{"compound": "CaHfSb", "space_group": "P4/nmm", "method": "PET-OMat-S (machine-learned potential)", "volume [Å³ per atom]": 26.4}
{"compound": "Nb2WMo", "space_group": "P4/mmm", "method": "mBEEF", "volume [Å³ per atom]": 16.3}
{"compound": "ZnNb2B6", "space_group": "P6/mmm", "method": "HSE", "calculated band gap [eV]": 0.00}
{"compound": "BeZn5S4Se2", "space_group": "P3m1", "method": "HSE", "calculated band gap [eV]": 2.98}